Calculated properties

r2SCAN+rVV10 predicts that the removal of one surface atom as SiBr(g) on 2×1-reconstructed Si$_{0.5}$Ge$_{0.5}$(100) surface, one H per dimer atom, after 4.9 H per square nanometre are replaced by Br (1.23 nm² cell) (remark: not checked against measurements; an upper bound; one random arrangement of the alloy) has a removal energy of the most easily removed site found, with surface species providing any ligands of 5.70 eV. r2SCAN + SOC + Boltzmann transport with a constant mean free path predicts that cubic Pt$_{2}$ZrIn (Fm$\bar{3}$m) (r2SCAN structure) (remark: the same calculation in r2SCAN missed its lab check; the lattice has imaginary phonons at 295 K in one or more functionals) has a weak-field ordinary Hall coefficient at 295 K of -0.076 ×10⁻¹⁰ m³/C.